Formula; Space group; Functional; Density ρ [g/cc]; E_hull (compound itself excluded from the hull) [meV atom⁻¹]; E_coh [eV/atom]
monoclinic BaLaSn2N3 (barium lanthanum tin nitride); #12; DFT (r2SCAN); 6.25; 102; 4.48